LiAuP2 (space group Cm) by MACE-MPA-0 (machine-learned potential) => G_VRH 10.58 GPa, E_Hill 29.13 GPa, isotropic Poisson ratio (VRH) 0.377, isotropic aggregate VP 3.105 km/s, polycrystalline shear wave velocity 1.381 km/s, ΘD (elastic) 171.2 K
ZrRuCoP2 (space group I-4m2) by PET-OMat-S (machine-learned potential) => G_VRH 70.21 GPa, E_Hill 188.0 GPa, C11 289.6 GPa, C12 143.4 GPa, C13 139.4 GPa, C33 327.6 GPa
ZrRuIrAl (space group F-43m) by PET-OMat-S (machine-learned potential) => G_VRH 102.2 GPa, E_Hill 262.2 GPa, C11 349.7 GPa, C12 127.4 GPa, C44 96.60 GPa, isotropic Poisson ratio (VRH) 0.283
LaLu5Bi2O6 (space group Cm) by MACE-MPA-0 (machine-learned potential) (remark: doubtful: it relaxed to a cell whose proportions differ from the given one's by over 8%) => G_VRH 30.97 GPa, E_Hill 83.26 GPa, maximum zone-centre phonon frequency ω_max of the modelled cell 485.0 1/cm, energy relative to the composition-weighted average of La3BiO3 and Lu3BiO3 in their C2/m forms 16.20 meV per atom, isotropic Poisson ratio (VRH) 0.344, isotropic aggregate VP 3.668 km/s
Mg2Hg5S7 (space group R3m) by DFT (PBEsol) => G_VRH 16.08 GPa, E_Hill 44.23 GPa, C11 87.91 GPa, C12 49.66 GPa, C13 42.01 GPa, C33 88.49 GPa
YVS4 (space group I41/amd) by DFT (PBEsol) => G_VRH 20.15 GPa, E_Hill 54.45 GPa, C11 112.8 GPa, C12 19.87 GPa, C13 39.09 GPa
NbMo2Rh (space group Ama2) by PET-OMAD-S (machine-learned potential) => G_VRH 83.66 GPa, E_Hill 224.2 GPa, isotropic Poisson ratio (VRH) 0.340, isotropic aggregate VP 5.763 km/s, polycrystalline shear wave velocity 2.839 km/s, ΘD (elastic) 380.6 K
V2MoPd (space group P4/nmm) by MACE-MPA-0 (machine-learned potential) => G_VRH 61.49 GPa, E_Hill 168.4 GPa, C11 324.7 GPa, C12 158.9 GPa, C13 163.1 GPa, C33 317.9 GPa